Simulation summary

WC predicts that Cl substituting for S (next to 3 W) in a sheet of TaW2SnS8 (1 in 32) (remark: doubtful) has an E_vac − E_F of 5.8 eV. rev-vdW-DF2 gives a (11-20)-oriented surface of Sc2SbTe (space group R3m) (t_film = 4.0 Å) an E_vac − E_F of 4.3 eV. optB86b-vdW predicts that a (11-20)-oriented surface of ScHfP2 (space group R-3m) (t_film = 12.9 Å) has an E_vac − E_F of 4.1 eV. optB88-vdW predicts that a two-dimensional structure of La2SeSTe4 (space group Amm2) (layer count 2) (remark: doubtful: the differences between the cells may be largely numerical noise or rounding) has an E_vac − E_F of 5.2 eV. HSE06 hybrid DFT gives a (100)-oriented surface of V5Sn (space group Cmmm) (t_film = 4.3 Å) an E_vac − E_F of 4.7 eV. DFT-LDA gives a (100)-oriented surface of VAu3 (space group P4/nmm) (t_film = 6.2 Å) an E_vac − E_F of 4.9 eV. HISS predicts that a (10-10)-oriented surface of Mg3RhCu2In3 (space group P-62m) (t_film = 6.6 Å) (remark: doubtful) has an E_vac − E_F of 4.2 eV. r2SCAN meta-GGA gives the (10-10) surface of V3Mo3Si2 (space group R32) (7.8 Å film) an E_vac − E_F of 4.1 eV. HSE06 hybrid DFT gives a two-dimensional structure of PbSnSe2 (space group R3m) (layer count 4) (remark: doubtful) an E_vac − E_F of 5.6 eV. DFT (PBEsol) predicts that a thin (10-10)-oriented layer of CrPdP (around 11 angstroms thick, outermost chromium swapped out for tungsten) has an E_vac − E_F of 4.6 eV. HISS predicts that a (101)-oriented surface of VMo4Ir5 (space group P4/mmm) (t_film = 10.8 Å) has an E_vac − E_F of 4.4 eV. DFT (PBEsol) gives a (11-20)-oriented surface of Nb4AgSnC2 (space group P-6m2) (t_film = 7.9 Å) an E_vac − E_F of 3.8 eV.